DFT results

Compound	Space group	System	Functional	Interatomic separation r(Co-Sb) for the 4 Sb atoms closest to Co [Å]	Stretching force constant between cobalt and each of its 4 nearest antimony atoms [eV/Å²]
AlSb	F-43m	Co on Al's site, charge -1, 3 unpaired electrons	r2SCAN	2.59	4.6